Simulation summary

* Os2ReO6 [#14]: r2SCAN meta-GGA occupied O p-band center -5.96 eV